Computed values

With r2SCAN on r2SCAN+rVV10 geometries, we obtain for one Ar atom in vitreous SnO2 (at one cell's lowest site, centred 2.3 Å from the nearest atom of the undisturbed glass, closest contact Ar to O 2.60 Å) (remark: not checked against measurements; a learned potential made the glass) an energy of solution from the gas phase (negative if energetically favourable) of 1.36 eV.

With r2SCAN molecular dynamics, we obtain for one impact of a neutral 15 eV Ar atom on bare Ru(0001) (incident along the normal, on a line that passes 0.77 Å from Ru at the top and 1.30 Å from Ru 2.0 Å below the top, slab at 0 K, depths below the host's highest atom, negative above it) (remark: one trajectory, not a mean) a potential energy change ΔV at 64.8 fs along the trajectory of 5.55 eV, a potential energy change ΔV at 76.3 fs along the trajectory of 4.49 eV, a potential energy change ΔV at 87.5 fs along the trajectory of 5.09 eV, a potential energy change ΔV at 109.7 fs along the trajectory of 5.49 eV, a potential energy change ΔV at 120.8 fs along the trajectory of 5.37 eV and a potential energy change ΔV at 162.4 fs along the trajectory of 3.27 eV.

With rev-vdW-DF2, we obtain for the reaction Al(CH3CH(CH2)CH3)3* → Al(CH3CH(CH2)CH3)2* + CH3CH(CH2)CH3* on Al/Ni-terminated NiAl(110) precovered with 1.2 acac per nm² (1.64 nm² cell, acac: acetylacetonate) (remark: the saddle has no imaginary mode on a rigid slab) a r(Al···C) of the scissile bond in the transition structure of 2.91 Å, a transition-state net Bader charge of the adsorbate of 0.09 e and a zero-point vibrational energy correction to the forward reaction barrier of -0.02 eV.

With DFT (PBEsol), we obtain for the band of the Si-O stretch of OH bonded to Si (mixed with the bend of OH bonded to Si; motion of the slab's own bonds; 6 modes per cell) at the reacting site before the step O-H* + Mo(NtBu)2(NMe2)2 → O-Mo(NtBu)2(NMe2)* + HNMe2 on hydroxylated α-cristobalite SiO2(101) (single silanols, 4.9 OH/nm²) (1.6 nm² cell) (remark: not checked against measurements; rough, from few k-points) a sum of the two in-plane components of the infrared intensity per cell of 790 km/mol.

Calculations on the reaction Si-Si + H2 → Si-H + H-Si of one molecule with one Si-Si bond in amorphous Si52N56H16 (a model of Si-rich SiN:H at 13 at.% H concentration) (at one 2.37 Å bond picked as typical, with the attacked Si bonded to 1 H, 2 N and 1 Si, and the leaving Si to 2 N and 2 Si at angles of 105°, 115° and 124° to the bond, at the transition state) with r2SCAN+rVV10 (remark: the glass is a bond-switching model; other bonds change too; the highest of 2 saddles; a higher saddle may lie on the way) yield an internuclear distance r(Si–Si), attacked atom to leaving atom of 2.47 Å, a distance from the molecule-derived attacking H to the attacked Si site of 1.92 Å, a H···H distance (attacking atom of the molecule to transferred atom) of 0.86 Å and an internuclear distance r from the migrating H to the leaving-group Si of 2.67 Å.

Calculations on Sc on Hf's site next to interstitial Cu in monoclinic HfO2 (P21/c) (net spin 0 μB at charge +2 and 1 μB at charge +1) with r2SCAN meta-GGA (remark: such values missed their lab check) yield an E_rel (q = +2, from the q = +1 geometry) of 0.81 eV, a dimensionless Huang–Rhys coupling constant S for the defect relaxing in charge state +2 from its charge +1 geometry of 17, an effective phonon energy ħΩ in charge state +2, along the +2/+1 configuration coordinate of 39 meV, an E_rel (q = +1, from the q = +2 geometry) of 0.97 eV, a dimensionless Huang–Rhys coupling constant S for the defect relaxing in charge state +1 from its charge +2 geometry of 21 and an effective phonon energy ħΩ in charge state +1, along the +2/+1 configuration coordinate of 40 meV.

Calculations on the molecular N2 interstitial defect in amorphous InZnO (In/Zn = 2/1) with r2SCAN meta-GGA (remark: a learned potential made the glass; not checked against measurements; a lower hop is often missed; one hop doesn't show how mobile it is) yield a standard deviation σ over sites neighbouring voids of the smallest energy barrier for N2 to reach another site in one jump in the 0 charge state of 0.49 eV.

With r2SCAN with HSE06 band edges, we obtain for interstitial Au in MgAl2O4 spinel (Fd-3m) (remark: a lower state may be missing; spin-orbit coupling matters here, and is left out; less sure for a partly filled d or f shell; a charge may not be stable; an unsure finite-size correction; the carriers may be the host's own; the host's gap may be too narrow) a (5+/4+) transition level above the valence band of 0.15 eV and a (5+/4+) transition level below the conduction band of 7.03 eV.

With r2SCAN+rVV10, we obtain for ClF3 adsorbed on bare In0.5Ga0.5As(110) (coverage 0.69 per nm², intact) (remark: partly dissociated, with a bond stretched by over 18%; the alloy is an ordered stand-in; at best metastable, as a reacted form is lower in r2SCAN+rVV10) a surface distortion energy of 0.37 eV, an adsorbate deformation energy of 1.49 eV, an adsorbate-slab interaction energy, excluding deformation energies of -3.41 eV, an adsorption energy contribution from nonlocal vdW correlation of -0.24 eV, an adsorption ΔZPE of -0.02 eV and a top harmonic vibrational wavenumber of the adsorbate of 513 1/cm.

Calculations on the loss of one H atom from adsorbed Rh(CH2CHCH2)(CO)2 to the Rh(211) surface, leaving Rh(CH2CHCH)(CO)2* and H*, at a CO precoverage of 7.5 per nm² (1.07 nm² cell) with rev-vdW-DF2 (remark: this method missed its lab check on clean surfaces' barriers; the barrier may be too high, as the path starts above the reactants' lowest state; the layer rearranges into a higher form than its reference, and a lower one may exist) yield a TS energy vs. gas-phase reactant of -1.84 eV.

With r2SCAN molecular dynamics, we obtain for a recoil event initiated on the selenium sublattice of WSe2 (2H polytype, bonded to 3 W, 150-atom cell at 0 K, at r2SCAN+rVV10's lattice, kicked along [0.7 0.3 -1 0.48], 31° from pointing at a bonded neighbour, on a line that passes 0.9 Å from the Se atom 4.6 Å ahead, one trajectory after a recoil of 67.5 eV) a time to peak potential energy of 129.0 fs, a PKA displacement magnitude Δr at maximum E_pot of 6.03 Å, a minimum Se–Se pair separation r_min attained in the simulation box of 1.78 Å, a d_min(Se–W) reached in the cell of 1.59 Å and a minimum W–W pair separation r_min attained in the simulation box of 2.06 Å.

Calculations on an antiparallel bilayer of CdI2-type ZnI2 sliding from AbC AcB to AbC BaC stacking (sites lettered from the bottom, anions in capitals) with rev-vdW-DF2 (remark: not checked against measurements; sensitive to the choice of valence shells) yield an energy per unit length of a shear soliton (FK model) of 0.405 eV/nm, an E_DW (tensile wall, FK model) of 0.751 eV/nm and a domain wall (DW) width (tensile type, Frenkel-Kontorova estimate) of 5.19 nm.

With HSE06 on r2SCAN+rVV10 geometries, we obtain for Ca- and Nb-codoped o-ZrO2 (Pca2₁), Ca at 6.25% and Nb at 12.5% of the cation sublattice (stress-free, one quasi-random Zr26Nb4Ca2O64 cell, lowest unconstrained path found for polarization reversal in 32 formula units) (remark: not checked against measurements) a ferroelectric switching energy barrier of 18.7 meV per formula unit.

Calculations on CCOH(ads) → CCO(ads) + H(ads) on Al/Cu-terminated η2-CuAl(001) in the b < c < a axis setting with harmonic transition-state theory on RPBE//rev-vdW-DF2 yield a log10(k_f/s⁻¹) at 200 °C of 6.6, a log10(k_f/s⁻¹) at 300 °C of 7.7, a log10(k_f/s⁻¹) at 400 °C of 8.5 and a log10 of the reverse reaction rate per site in s⁻¹ at unit coverages and 300 °C of -1.2.

Calculations on an ordered monolayer of the carboxylic acid C12H25NO2 (R-COOH → RCOO* + ½ H2, R = 11-aminoundecyl) on adsorbate-free Au(111) surface (4.58 molecules per nm², 1 per cell) with rev-vdW-DF2 (remark: without the herringbone reconstruction) yield a number of tail bonds in the gauche conformation of 0 per cell, a mean molecule–substrate bond count of 2 per molecule and a mean bonding distance between oxygen in the molecule and gold in the surface of 2.24 Å.

With r2SCAN on HSE06 geometries, we obtain for the Ta_Al defect in α-Al2O3 (charge -1, spin 3/2, about C3 symmetry, nucleus: Al with 6 O at 1.81 to 1.98 Å, 3.55 Å from the atom with the most spin, mean of 3 alike) (remark: the isotropic part lacks core polarization) an a_iso(²⁷Al) of 8.57 MHz and a ²⁷Al anisotropic hyperfine constant b (A∥ = a + 2b) of 0.57 MHz.

Calculations on an O atom (neighbours Ga at 1.81 Å (which has 4 O), Ga at 1.86 Å (4 O), Zn at 1.91 Å (4 O)) in amorphous oxide of Ga and Zn in the atomic ratio 2:1 (defect-free, quenched sample 7) with HSE06 ΔSCF on r2SCAN geometries (remark: not checked against measurements; a learned potential made the glass) yield a ΔBE(O 1s) relative to the O mean in the defect-free film of 0.70 eV.

Calculations on one impact of a neutral 25 eV He atom on adsorbate-free W(100) (incident along the normal, on a line that passes 0.90 Å from W at the top and 1.31 Å from W 1.5 Å below the top, slab at 0 K, at the moment of the greatest force on the projectile) with r2SCAN+rVV10 on r2SCAN geometries (remark: not checked against measurements; one trajectory, not a mean) yield a potential energy referenced to the undisturbed surface and a distant projectile of 19.83 eV.

With B2GP-PLYP-D3(BJ)//ωB97X-D3(BJ), we obtain for gaseous W(CO)4(thf) (name: tetracarbonyl(tetrahydrofuran)tungsten) (remark: not checked against measurements) a vertical ionization potential of 7.40 eV, an IP_ad of 7.22 eV, a vertical electron affinity EA_v of 0.69 eV, an adiabatic electron affinity E_ea of 1.03 eV and a vertical detachment energy of the anion of 1.48 eV.

Calculations on an In atom (bonded to 5 O and 1 H; to 6 O without the defect; 2.03 Å from the defect) at an O vacancy holding one H (charge +1; as H on metal; the missing O was bonded to 2 In and 1 Ga; nearest metals Ga at 1.9 Å, In at 2.1 Å, In at 2.4 Å, Ga at 3.0 Å and In at 3.1 Å) in amorphous In-Ga oxide (In:Ga = 2:1) with LAK on r2SCAN geometries (remark: such values missed their lab check, which had only other elements; a learned potential made the glass) yield a ¹¹⁵In NQCC (C_Q) of 180 MHz.

Calculations on Sr-substituted m-phase Hf0.5Zr0.5O2 (P21/c) with a Sr cation fraction of 6.25% and a compensating O-vacancy fraction of 3.12% (clamped to the polar phase's (001) plane at +2% biaxial strain, in its own lowest orientation, one quasi-random Hf15Zr15Sr2O62 cell) with HSE06 on r2SCAN+rVV10 geometries (remark: not checked against measurements) yield a calculated band-gap energy (counting any defect levels) of 5.3 eV.

With optB88-vdW//rev-vdW-DF2, we obtain for the reaction Si2H6* → 2 SiH3* on Ru/Si-terminated CsCl-type RuSi(110) precovered with 2.1 tmm per nm² (0.97 nm² cell, tmm: trimethylenemethane) (remark: the same calculation in rev-vdW-DF2 missed its lab check on clean surfaces' barriers; an adsorbate has partly split; it may split as it lands) a barrier height from the adsorbed reactant to the transition state of 0.79 eV.

Calculations on an F atom (bonded to Mo; F-Mo 1.86 Å) of intact adsorbed MoF6 on hydroxylated β-Ga2O3(010) at a terminal OH coverage of 5.8 nm⁻² and a bridging OH coverage of 5.8 nm⁻² (coverage 0.73 per nm²) with PBEsol ΔSCF on r2SCAN+rVV10 geometries (remark: its lab check passed, but had no case like this; at best metastable, as a reacted form is lower; a bond of the surface opens; less sure, as electrons probably drifted into a level that the hole pulls down) yield a F 1s BE (vs. E_vac of the adsorbate-free surface, one-point calibration to experiment) of 689.93 eV.

Calculations on Ca on Ga's site next to Mn on Ga's site in wurtzite GaN (P63mc) (charge 0, spin 3/2, about Cs symmetry, nucleus: Ga with 4 N at 1.94 to 2.03 Å, 3.15 Å from the atom with the most spin) with PBEsol on HSE06 geometries yield a ⁶⁹Ga quadrupole coupling constant of 19.1 MHz and a site spin magnetisation (Voronoi-cell integration) of 0.007 electrons.

Calculations on a near-interface Si dangling bond (3 × N back bonds) with SH added, Si3N4 on polar GaN faces (5.1 Å into the amorphous Si3N4 from interface 2, the N face, (000-1), of GaN against Si3N4) with HSE06 hybrid DFT (remark: one site in one model) yield a total spin moment in charge state 0 of 0.00 μB.

With PBEsol at r2SCAN's lattice, we obtain for the H_i–H_i center in zinc-blende AlAs (F-43m) (charge 0, nearly D2d symmetry, local vibrational mode: the 2nd highest of 3, mainly a rattling of the whole H2 molecule, 2-fold degenerate) a harmonic mode frequency ω (64-site supercell, Brillouin zone sampled at one point) of 702 1/cm.

Calculations on Mg on Al's site next to a vacancy of Al in wurtzite AlN (P63mc) (net spin 3 μB at charge -1 and 2 μB at charge -2) with HSE06 hybrid DFT (remark: the spin is unsure; the pair isn't bound at some charges; such values missed their lab check) yield an E_rel (q = -1, from the q = -2 geometry) of 0.60 eV, a dimensionless Huang–Rhys coupling constant S for the defect relaxing in charge state -1 from its charge -2 geometry of 9.0, an effective phonon energy ħΩ in charge state -1, along the -1/-2 configuration coordinate of 55 meV, an E_rel (q = -2, from the q = -1 geometry) of 0.62 eV, a dimensionless Huang–Rhys coupling constant S for the defect relaxing in charge state -2 from its charge -1 geometry of 8.6 and an effective phonon energy ħΩ in charge state -2, along the -1/-2 configuration coordinate of 61 meV.

Calculations on a Ga atom (bonded to 4 O; 2.26 Å from the defect) at an O vacancy holding two H (charge +2; as one H on metal and a hydroxyl; the missing O was bonded to 2 In and 2 Zn; nearest metals In at 2.1 Å, In at 2.1 Å, Zn at 2.2 Å, Zn at 2.5 Å and Ga at 3.4 Å) in a-InGaZnO4 obtained at a quenching rate of 3 K ps⁻¹ with HSE06 on r2SCAN geometries (remark: such values missed their lab check; a learned potential made the glass) yield a ⁷¹Ga quadrupole coupling C_Q (eQV_zz/h) of 22.3 MHz.

Calculations on F occupying the oxygen site in amorphous 1:1:2 In-Ga-Zn oxide (at an O site originally bonded to In at 2.04 Å, Zn at 2.07 Å, Zn at 2.10 Å, In at 2.17 Å) with HSE06 hybrid DFT (remark: a learned potential made the glass; not checked against measurements; one site in one model) yield a Fermi level, counted upwards from the conduction band minimum, at which the ion takes two electrons and parts into a neutral O vacancy and a distant ion (charge +1) of 0.24 eV.

With r2SCAN+rVV10, we obtain for one N2 molecule on free-standing monolayer h-BN with a ten-atom hole (two fused rings) whose 8 rim atoms each carry one H (the relaxed defect's two sides differ, and one is called the upper) (remark: r2SCAN+rVV10 missed its lab check on the few such cases measured) an adsorption energy (in its physisorption well on the upper side on the way in, negative if bound) of -0.116 eV and a barrier to pass through the sheet from its deepest physisorption well of 0.32 eV.

With DD-r2SCAN + one-dimensional multiphonon theory with HSE06 coupling, we obtain for Y on Ti's site in rutile TiO2 (P42/mnm) (net spin 1 μB at charge 0 and 0 μB at charge -1) (remark: depends on the cell's size; the host also self-traps holes; from an extrapolated curve; other routes probably dominate; such values missed their lab check badly, and real capture can be far faster) a direct nonradiative multiphonon hole capture cross section at T = 300 K, initial charge state -1 of 1e-15 cm².

Calculations on interstitial O2 in an amorphous In–Ga–Zn oxide with atomic ratio In:Ga:Zn = 3:1:2 (at a site beside a void where it rests at charge 0 as a triplet O2 molecule, with O bonded to Zn at 2.27 Å, and O bonded to Zn at 2.13 Å) with DD-PBE0 (remark: a learned potential made the glass; not checked against measurements, and a related check on crystals missed; one site in one model; includes a lasting rearrangement of the glass) yield a (-/2-) double acceptor level below the conduction band of 0.60 eV.